Computed values

| formula | case | theory | remark | O 1s binding energy shift in the initial-state approximation, relative to the O mean in the pristine film [eV] | defect-induced initial-state shift in the O 1s binding energy of the same atom [eV] |
|---|---|---|---|---|---|
| amorphous InGaZnO4 of low density (5.53 g/cm³) | O atom (bonded to 1 Ga and 3 Zn; 2.91 Å from the defect) at interstitial H (charge +1; as a hydroxyl; nearest metals Ga at 2.4 Å, Ga at 2.6 Å, Zn at 2.6 Å, Zn at 2.9 Å and Ga at 3.0 Å) | DFT-r2SCAN | not checked against measurements; a learned potential made the glass; without the cell's charged background, about 0.2 eV higher per unit of positive charge; with the core hole its sign may differ | 0.36 | 0.29 |